Formula & Symmetry & Functional & Bulk modulus [GPa] & measured \\
\hline
monoclinic WMoGe2Si2 & Cm & PET-OMat-S (machine-learned potential) & 180 & - \\
orthorhombic Nb4W8TaMo & Amm2 & PET-OMat-S (machine-learned potential) & 246 & - \\
orthorhombic PtNiGeSi & Pmn21 & SevenNet-l3i5 (machine-learned potential) & 149 & - \\
tetragonal Sr4Sn2BiSbP4 & I4mm & PET-OMat-S (machine-learned potential) & 41 & - \\
monoclinic In3GaP4 & Pm & DFT-r2SCAN & 72 & - \\
LuZrPt3Au & Cm & SevenNet-l3i5 (machine-learned potential) & 149 & - \\
WGeSi & Cmmm & MACE-MPA-0 (machine-learned potential) & 229 & - \\
monoclinic Hf2SSe3 & C2/m & PET-OMat-S+D3(BJ) (machine-learned potential) & 39 & - \\
Ag & Fm-3m & DFT-PBE & 91 & bulk modulus 104 GPa (300 K) \\
Cd2Sn2As3P & C2 & PET-OMat-S (machine-learned potential) & 48 & - \\
cubic RbCdF3 & Pm-3m & RPBE & 47 & bulk modulus 61.4 GPa (cubic perovskite, 298 K, adiabatic, from single-crystal elastic constants, ultrasonic pulse) \\
tetragonal MoGeSi & I4mm & DFT-PBEsol & 198 & - \\
monoclinic AlGa7P2As6 & Cm & GFN1-xTB (tight binding) & 59 & - \\
TaRu2Al & P4/mmm & DFT-PBE & 229 & - \\
orthorhombic Sc3Al2N5 & Immm & PET-OMat-S+D3(BJ) (machine-learned potential) & 225 & - \\
rhombohedral MgZnGeSiO6 & R3 & MACE-MPA-0 (machine-learned potential) & 172 & - \\
cubic Zr4CN3 & Pm-3m & DFT-r2SCAN & 256 & - \\
tetragonal Sc4AlN5 & I4/m & DFT-PBEsol & 221 & - \\
orthorhombic Nb2Co2NiPtSi4 & C222 & MACE-MPA-0 (machine-learned potential) & 233 & - \\
monoclinic PdPtTe2 & Pm & PET-OMat-S (machine-learned potential) & 82 & - \\
trigonal Si3Ge2Sn & P3m1 & DFT-PBEsol & 72 & - \\
orthorhombic HfZrN2 & Pmmn & PET-OMAD-S (machine-learned potential) & 235 & - \\
orthorhombic K8SbP5 & Amm2 & PET-MAD-S 1.6 (machine-learned potential) & 20 & - \\
trigonal Sc5AlN6 & P31m & DFT-PBE & 160 & - \\